- CuGeNO (#59): HSE06 theoretical VBM–CBM gap 1.19 eV
- ordered Al0.6Ga0.4Sb0.4As0.6 (#8), +1% biaxial strain parallel to (001): PBEsol+D3(BJ) theoretical VBM–CBM gap 0.79 eV
- CuAuCdGeS3Te (#1), at 2 gigapascals: HSE06 theoretical VBM–CBM gap 1.00 eV
- 3R-tungsten disulfide (#160): MS0 theoretical VBM–CBM gap 1.21 eV [lab value: optical gap = 2.07 eV (3R)]
- BaCu2HfS4 (#23), constrained to the BaCu2HfSe4 lattice: HSE06 theoretical VBM–CBM gap 2.63 eV
- K2AuCuS2 (#12): HSE06 theoretical VBM–CBM gap 2.31 eV
- Sr6Te3S2Se (#5): SCAN+rVV10 theoretical VBM–CBM gap 2.15 eV
- ordered TiTa0.5Nb0.5Cu4 (#12), +2% biaxial strain parallel to (010): HISS theoretical VBM–CBM gap 0.00 eV
- cadmium cyanamide (#166), +0.5% biaxial strain parallel to (0001): rev-vdW-DF2 theoretical VBM–CBM gap 2.20 eV
- ordered In0.2Ga0.8P0.8Sb0.2 (#160): HISS theoretical VBM–CBM gap 0.00 eV
- Ti4Cr (I4/m): AM05 theoretical VBM–CBM gap 0.00 eV
- gallium trichloride (#2), at 1.5 gigapascals: GW (G₀W₀@r2SCAN) theoretical VBM–CBM gap 6.75 eV